Q: What does LDA give for orthorhombic K$_2$PtSeS in Pmmn, no. 59 (SL with (m, n) = (2, 2))?
A: The mean distance from Se to its 2 nearest neighbours is 2.445 Å.